WC gives the (001) surface of rock-salt TiC (space group Fm-3m) (6.4 Å film) (remark: doubtful: it includes the strain energy of another functional's geometry) a surface formation energy of 1.94 J/m2. In the lab, TiC (Fm-3m) shows a mean surface energy of 1.19 J/m² (face).
PBE+D2 predicts that the (100) face of Al2InMgSi2 (space group Pmn2_1) (7.9 Å film) (remark: doubtful: it includes the strain energy of another functional's geometry) has a surface formation energy of 0.99 J/m2.
PBEsol predicts that a neutral Ta monovacancy in S2SnTa (space group P6_3/mmc) (32-atom cell) has a DOS near E_F (about ±0.4 eV) of 0.354 states/eV per atom.
PBEsol gives Sn substituting for As (next to 4 Al) in AlAsInSb (space group P3m1) (11.1% Sn) (remark: doubtful: the moment doesn't fit the electron count, so bands are partly filled on this k-mesh) a total spin magnetic moment of the cell of 0.559 μ_B and a largest atomic spin magnetic moment of 0.061 μ_B.
PBE+D3(BJ) gives In3GaTeSe3 (space group Cm) an electron effective mass m* of 0.07 m₀.
PBE gives a (11-20) surface slab of AgAu (about 9 Å thick ({110} on the underlying cubic axes), with Li for the outermost Ag) a calculated bandgap energy of 0.00 eV.
PET-OMat-S (machine-learned potential) predicts that the (100) surface of HfVO4 (space group P21) (9.6 Å film) has a surface formation energy of 1.20 J/m2.
MACE-MPA-0 (machine-learned potential) gives a neutral In-on-Cu antisite (site 2 of 2) in ScCu2InO4 (space group P2/m) (32-atom cell, from the pure elements) an energy of formation of 0.20 eV.
PBE+D3 gives the (001) face of GeO2 (space group I4_1/amd) (9.1 Å film) a vacuum work function of 6.87 eV. In experiments on GeO2 (rutile, P42/mnm), the work function is 5.5 eV.
r2SCAN gives Te substituting for Sb (next to 4 Al) in GaAl4Sb5 (space group Imm2) (20% Te) a calculated width of the largest electronic gap close to E_F of 0.949 eV and a calculated gap between the highest occupied and lowest unoccupied levels of 0.000 eV. In experiments on Al0.8Ga0.2Sb (alloy, F-43m), the band gap is 1.49 eV (300 K, cast ingot, p-type 8.6e17 to 2.8e18 cm-3, optical).
LDA predicts that Si substituting for Al (6-fold site) in Al2Co2Ga (space group P3m1) (1 in 12) has a DOS near E_F (about ±0.4 eV) of 0.700 states/eV per atom.
PBE predicts that HfNi3 (space group P6_3/mmc) has a cell volume per atom of 12.9 Å3/atom.
MACE-MPA-0+D3(BJ) (machine-learned potential) gives B2Li4O6Sr (space group P4_2/mnm) a cell volume per atom of 10.7 Å3/atom.
r²SCAN+D3(BJ) gives Si substituting for Al (site 3 of 3) in AlGaN2 (space group P3m1) (16.7% Si) (remark: doubtful) a total spin magnetic moment of the cell of 0.419 μ_B and a largest atomic spin magnetic moment of 0.127 μ_B.
PBE+D3(BJ) predicts that CaCd2Sb2 (space group P-3m1) (remark: doubtful: it includes the strain energy of another functional's geometry) has a ΔE_f of -0.45 eV/atom.
PBE+D3(BJ) predicts that Fe substituting for Mo (site 1 of 2) in TaMo3S8 (space group P-6m2) (1 in 9) has a DOS near E_F (about ±0.4 eV) of 0.303 states/eV per atom, a spin polarization near E_F of 19.87 %, a total spin magnetic moment of the cell of 1.663 μ_B and a largest atomic spin magnetic moment of 1.139 μ_B.
PBE+D3(BJ) gives Hf3S5Se (space group Cm) a cell volume per atom of 22.1 Å3/atom.
PBEsol predicts that the (001) face of GeNiRuSi (space group P2_1) (4.7 Å film) has a vacuum work function of 4.89 eV.
PBEsol predicts that a (110) surface slab of AsGa (about 8 Å thick, with N for the outermost As) has an EA of 4.95 eV.
TPSS gives a neutral Ge monovacancy (site 4 of 4) in Ge4Si (space group C2/m) (30-atom cell) (remark: doubtful) a total spin magnetic moment of the cell of 0.261 μ_B and a largest atomic spin magnetic moment of 0.042 μ_B.
PBEsol predicts that NZr (space group P6_3/mmc) has a DOS near E_F (about ±0.4 eV) of 0.280 states/eV per atom, a Hill shear modulus of 160.3 GPa, a Hill-averaged Young's modulus of 400.1 GPa, a c11 of 505.7 GPa, a c12 of 149.1 GPa and a c13 of 132.3 GPa. Experiment gives NZr (NaCl type, Fm-3m) a shear modulus of 159 GPa. Experiment gives NZr (fcc, Fm-3m) a Young's modulus of 510 GPa.
HSE06@PBE predicts that In4SSe3 (space group Cm) has a calculated bandgap energy of 1.01 eV.
revTPSS gives O6PbSrTi2 (space group Fm-3m) (remark: doubtful) an electron effective mass m* of 0.61 m₀.
revPBE gives the (110) surface of alpha-CsCl (space group Pm-3m) (14.4 Å film) an IP of 5.31 eV. As measured, CsCl (Pm-3m) has an ionisation energy of 7.71 eV (photoelectric threshold).
PBE+D3(BJ) predicts that a neutral Ta monovacancy in S4TaW (space group P-3m1) (48-atom cell, from the pure elements) has an energy of formation of 5.57 eV.
r2SCAN predicts that Bi substituting for Ti (site 1 of 3) in NbO8Ti3 (space group Pmm2) (1 in 6) has an a-axis length of 3.875 Å, a b-axis lattice constant of 6.512 Å, a unit cell dimension c of 8.391 Å, a doped-site bond distance d_avg, averaged over the 5 nearest neighbours of 2.253 Å and a volume change per atom of 0.923 %.
MACE-MPA-0 (machine-learned potential) predicts that CuRuTiW (space group P4mm) has a ΔE_f of 0.01 eV/atom.
HSE06@PBE gives the (11-20) face of F2KNa (space group R-3m) (7.0 Å film) an IP of 7.72 eV.
PBE gives the (110) face of fluorite-type H2Lu (space group Fm-3m) (7.1 Å film) a film thickness (nucleus to nucleus) of 5.516 Å and a shortest interatomic contact of 2.040 Å.
PBEsol gives the (110) face of rock-salt CrN (4.3 Å film) (remark: not the ground state) a surface formation energy of 2.27 J/m2.
EAM (force field) gives W4Ag (space group I4/mmm) a Hill shear modulus of 112.9 GPa, a Hill-averaged Young's modulus of 295.6 GPa, a c11 of 442.4 GPa, a c12 of 205.3 GPa, a c13 of 206.6 GPa and a c33 of 276.7 GPa.
LDA gives F6ScY (space group Fm-3m) (remark: doubtful: it includes the strain energy of another functional's geometry) an energy of mixing ΔE_mix (reference states: ScF3 and YF3, both in space group Pm-3m) of -4.186 meV per atom.